First-principles data

Formula & Space group & System & Method & Average volume per atom [Å³/atom] \\
\hline
Zn2HfSnO6 & R3 & +1.6% biaxial strain in the (11-20) plane & DFT-PBE & 12.1 \\